Simulation summary

Hf0.5Zr0.5O2 with the monoclinic P21/c structure and dual cation substitution by Sr (6.25%) and W (6.25%), stress-free, one quasi-random Hf14Zr14Sr2W2O64 cell by r²SCAN+rVV10 => effective number of nearest neighbors of W 6.2, average first-shell bond length of W 1.968 Å, effective number of nearest neighbors of O 3.2, average first-shell bond length of O 2.122 Å